First-principles data

According to PET-OMat-S (machine-learned potential), Sc2Ir3Ga [#166] has an elastic tensor component C44 of 52.80 GPa, a Poisson's ratio (Hill) of 0.320, a polycrystalline longitudinal elastic wave velocity v_l of 4.796 km/s, a shear sound speed (polycrystalline) of 2.467 km/s and a θ_D from elastic constants of 321.4 K. At the PET-MAD-S 1.6 (machine-learned potential) level, RaAlInTe4 [I222] (+2.4% uniaxial strain along [100], other dimensions held) (remark: without LO-TO splitting) shows a highest phonon wavenumber at q = 0 (without LO–TO splitting) of 298 cm⁻¹. According to PET-OMAD-S (machine-learned potential), Ag2InBSe4 [#82] (remark: without LO-TO splitting) has a highest phonon wavenumber at q = 0 (without LO–TO splitting) of 531 cm⁻¹. At the B1WC level, Cd3HgSe4 [#215] shows a theoretical bandgap energy of 0.97 eV.